Task: estimate the PET-MAD-S 1.6 (machine-learned potential) result for LiAgH$_{2}$ in I4$_{1}$/amd (remark: doubtful: it relaxed to a cell whose proportions differ from the given one's by over 8%).
Answer: modulus of rigidity (Hill average) 24.04 GPa, E$_{Hill}$ 61.77 GPa, elastic stiffness coefficient c$_{11}$ 99.25 GPa, elastic stiffness coefficient c$_{12}$ 37.66 GPa, elastic stiffness coefficient c$_{13}$ 36.93 GPa and elastic stiffness coefficient c$_{33}$ 45.67 GPa

In experiments on CdS (P63mc), the formation enthalpy is -0.84 eV/atom (α (hexagonal), 298 K).
Task: estimate the AM05 result for hexagonal CdS.
Answer: E$_{f}$ -0.60 eV atom⁻¹